{"formula": "LaFe2", "sg": "Fd-3m, No. 227", "case": "O(i)[0] center, 24-site supercell", "xc": "HSE06", "remark": "doubtful", "total spin moment per cell [μB]": 34.78}
{"formula": "B1 ZnO", "case": "vanadium-on-Zn substitution, V doping level: 12.5%", "xc": "WC", "remark": "doubtful: the moment doesn't fit the electron count, so bands are partly filled on this k-mesh", "total spin moment per cell [μB]": 2.76, "maximum spin magnetic moment on a single atom [μB]": 2.288}